{"formula": "BaDy2CoO5", "sg": "Pnma", "xc": "r²SCAN+U shifted to the HSE06 gap", "index of refraction along a at a wavelength of 589 nm": 2.08, "b-axis refractive index at 589 nm": 2.04, "nc(589 nm)": 2.07}
{"formula": "Fe₅Co", "sg": "#65", "xc": "r²SCAN with spin–orbit coupling", "orbital moment μL of Co for b-axis magnetisation [Bohr magnetons]": 0.064, "Co orbital moment for magnetization along the c axis [Bohr magnetons]": 0.064}